Task: estimate the DFT-r2SCAN result for a (111) slab of L12 RhMn3 (#221) (top layer RhMn3, then RhMn3).
Answer: tensile surface stress τ averaged over in-plane directions 0.8 N/m

Q: What does DFT-r2SCAN give for a (120) slab of wurtzite-stannite ZnCu2GeS4 (#31) (top layer CuS, then ZnS and CuS)?
A: The tensile surface stress τ averaged over in-plane directions is -0.1 N/m.